At the r2SCAN+rVV10 level, a surface Hf atom (bonded to 6 O, and to O of the adsorbate; 1.9 Å below the adsorbate-free surface's top heavy atom; one of 2 alike) beside intact adsorbed tricarbonyl(2,3-dimethylbutadiene)ruthenium on hydroxylated monoclinic HfO2(-111), with 2.3 terminal OH and 2.3 bridging OH per nm² (coverage 0.76 per nm²) shows a shortest Hf–O bond length of 2.00 Å, a distance from Hf to its farthest bonded O neighbor of 2.24 Å and a substrate–adsorbate bond distance d(Hf–O) of 2.48 Å.